Calculated properties

formula; case; functional; remark; added area-specific resistance vs. the undoped boundary [fΩ m²]; specific resistance [fΩ m²]; mean electron reflectance [%]; Landauer conductance divided by cross-sectional area [×10¹⁵ S/m²]
Cu at the Σ = 9 (114)[1-10] symmetric tilt grain boundary in fcc Ir; substitutional at Ir site, 0.8 solute atoms/nm²; r²SCAN + Landauer transport; "this method missed its lab check on pure metals' clean boundaries; a lower structure may exist; may not be converged"; 0.012; 0.562; 53.5; 0.9510
B-doped Σ27 (115)[1-10] symmetric tilt grain boundary in fcc Cu; interstitial solute, 1.0×10¹⁴ atoms/cm²; LAK + Landauer transport; "the same calculation in r2SCAN missed its lab check on pure metals' clean boundaries; may depend on the cell's size; may not be converged; the boundary changed form in its last relaxation"; 0.071; 0.195; 18.0; 0.9234